BInLa<sub>2</sub>Pt<sub>6</sub> [No. 166]; r2SCAN meta-GGA; abs. cross section per particle volume (small sphere in water, 400–700 nm) 16 μm²/μm³; abs. cross section per particle volume (small sphere in water, 700–1350 nm) 4.8 μm²/μm³
O<sub>5</sub>Sb<sub>5</sub>Tb<sub>9</sub> [No. 85]; r2SCAN meta-GGA; abs. cross section per particle volume (small sphere in water, 400–700 nm) 9.8 μm²/μm³; abs. cross section per particle volume (small sphere in water, 700–1350 nm) 7.1 μm²/μm³
Ga<sub>4</sub>IrLa<sub>2</sub>Pd<sub>3</sub> [No. 115]; r2SCAN meta-GGA; ⟨q<sub>Bader</sub>⟩(La) 1.62 e; ⟨q<sub>Bader</sub>⟩(Ir) -1.16 e; ⟨q<sub>Bader</sub>⟩(Pd) -0.96 e; ⟨q<sub>Bader</sub>⟩(Ga) 0.20 e
Cu4Au3Al2 [P-1]; r2SCAN meta-GGA; K<sub>0</sub> 151 GPa
CH<sub>2</sub>N<sub>6</sub>O<sub>2</sub> [No. 2]; r²SCAN+rVV10; K<sub>0</sub> 16 GPa
C<sub>6</sub>H<sub>6</sub>Cl<sub>2</sub>KNO<sub>3</sub>S [No. 14]; r²SCAN+rVV10; 44 component of the elastic stiffness tensor in Voigt notation 5.1 GPa; 55 component of the elastic stiffness tensor in Voigt notation 9.8 GPa; 66 component of the elastic stiffness tensor in Voigt notation 5.8 GPa; 15 component of the elastic stiffness tensor in Voigt notation -8.2 GPa; 25 component of the elastic stiffness tensor in Voigt notation 0.4 GPa; 35 component of the elastic stiffness tensor in Voigt notation -0.3 GPa
Al<sub>2</sub>Au<sub>5</sub>Cd [No. 71]; r2SCAN meta-GGA; principal component of the electric field gradient at the cadmium site -7.58 ×10²¹ V/m²; Cd quadrupolar asymmetry parameter η<sub>Q</sub> 0.74; principal component of the electric field gradient at the aluminum site -2.19 ×10²¹ V/m²; Al quadrupolar asymmetry parameter η<sub>Q</sub> 0.05; Al quadrupolar coupling magnitude 7.75 MHz; frequency of the uppermost Al NQR line 2.32 MHz
GeMg<sub>4</sub>Rh<sub>5</sub> [No. 123]; r2SCAN meta-GGA; ⟨q<sub>Bader</sub>⟩(Mg) 1.59 e; ⟨q<sub>Bader</sub>⟩(Rh) -1.36 e; ⟨q<sub>Bader</sub>⟩(Ge) 0.46 e